{"formula": "slab model of the monoclinic Hf0.5Zr0.5O2 (100) surface (P21/c, free-standing, 6 cation layers)", "case": "Hf and Zr on alternating planes, each surface covered with 3 H2O per 27 Å² cell", "xc": "r²SCAN+rVV10", "remark": "not checked against measurements", "average Bader charge of surface H2O not bonded to any cation [e]": 0.00}
{"formula": "a free-standing (100) film of 6 cation layers cut from polar orthorhombic (Pca21) HfO2", "case": "polar axis c, with 4 H2O taken up on each face per 25 Å² cell", "xc": "r²SCAN+rVV10", "remark": "not checked against measurements", "average Bader charge of surface H2O not bonded to any cation [e]": 0.00}